First-principles data

1. structural model 3 of SiO2 on (001)-oriented Si, Si atom (bonded to 1 H at 1.48 Å and 3 Si at 2.31 to 2.33 Å; bonded to the added H; 2.1 Å into the Si from the interface) at a Si vacancy with added 3 H (charge +1; 3.3 Å into the Si from the interface) in a stack: HSE06 ΔSCF (remark: atoms' shifts narrowly missed their lab check; one small model of the interface; the frozen core made Si's shifts 12% too large in test molecules) Si 2p core-level shift relative to the mean binding energy inside defect-free Si 0.11 eV